DFT results

clean NiSi(010) surface (indexed in Pnma with b as the shortest axis), surface Ni atom (bonded to H and 4 Si, and to Si of the adsorbate; 0.1 Å above the adsorbate-free surface's top heavy atom) beside reacted SiH3Cl (split into SiH3 (on Ni and Si) and Cl (on Si)), adsorption density 0.89 nm⁻²; RPBE ΔSCF on r2SCAN+rVV10 geometries (remark: its lab check passed, but had no case like this; the thin slab distorts; the surface is metastable, as it has a lower form; other products may be lower); core-level Ni 2p3/2 binding-energy shift (relative to the substrate's own line) -0.45 eV